Simulation summary

formula  symmetry  case  method  remark  surface formation energy [J/m2]
Y5Ge4Se14  C2/m  (001) surface  r2SCAN+rVV10  -  0.13
Fe2Co3Si  P-3m1  (10-13) surface  r2SCAN  -  2.56
monoclinic BiCsTe2 (010) surface  C2/c, no. 15  -  r2SCAN+rVV10  -  0.18
r-boron nitride (01-18) surface  -  -  r2SCAN  may be polar  3.03
orthorhombic Ni2Ta3W (101) surface  Fmm2, no. 42  without spin polarization  r2SCAN  -  3.03
monoclinic Cd5GeMg12Se30Zn12 (100) surface  Cm, no. 8  -  r2SCAN  -  0.35
trigonal AgSO3 (silver dithionate)  P321, no. 150  (22-41) face  r2SCAN+rVV10  -  0.41
rhombohedral CsNb3O6 (0001) surface  R-3, no. 148  -  r2SCAN+rVV10  -  0.42
orthorhombic MgO4Zn3 (110) surface  Pmn21, no. 31  -  r2SCAN  -  1.19
cubic AlMn2O8Sc3 (100) surface  P4332, no. 212  -  r2SCAN  -  1.27
trigonal BaHf6N8 (0001) surface  P-31m, no. 162  -  r2SCAN  -  0.63
orthorhombic ReZn5Zr6 (001) surface  Cmmm, no. 65  -  r2SCAN  -  1.91